wet-etch step in which HBr in water breaks the In-Sb bond of the InSb cluster model In(OH)2(H2O)-SbH2, 3 further explicit waters, etchant at 1 mol/L, its parts already together, a path on which the metal first binds the new group by ωB97M-V/SMD//B3LYP-D4 (remark: this method missed its lab check; the vibrations don't confirm a saddle; includes the metal's uptake of water; the metal may hold too few waters) → electronic energy of transition state 1 (indium–bromine bond formation) referenced to the infinitely separated reactants -113.2 kJ mol⁻¹
aqueous-phase scission of the silicon–nitrogen bond in SiF3-N(CH3)SiH3 (a molecular model for SiCN) by the F⁻ ion, 3 further explicit waters, etchant at 1 mol/L, associative path by ωB97M-V/SMD//B3LYP-D4 (remark: this method missed its lab check; no saddle was found, so a constrained structure stands in for it) → electronic energy of transition state 1 (silicon–fluorine bond formation) referenced to the infinitely separated reactants -28.3 kJ mol⁻¹
aqueous Ta-O scission with H2O2 as the etching species (no O-O cleavage, TaO(OH)2-OTaO(OH)2 cluster for Ta2O5), 3 further explicit waters, etchant at 1 mol/L, a path on which the metal first binds the new group by ωB97M-V/SMD//B3LYP-D4 (remark: this method missed its lab check; includes the metal's uptake of water; the metal may hold too few waters; forms with a further bridge, which can be much lower, were left out) → electronic energy of transition state 1 (tantalum–oxygen bond formation) referenced to the infinitely separated reactants -135.6 kJ mol⁻¹, first-intermediate electronic energy (after the metal binds a new group other than water, before bond cleavage) referenced to the reactants at infinite separation -153.7 kJ mol⁻¹, electronic energy of the hydrogen-transfer transition state (TS2) referenced to the infinitely separated reactants -147.4 kJ mol⁻¹, relative electronic energy of intermediate 2 with the bond uncleaved and a new ligand other than water at the metal center (separated reactants = 0) -153.9 kJ mol⁻¹, TS3 electronic energy relative to the sum of the isolated reactant energies (2-fold H transfer) -126.1 kJ mol⁻¹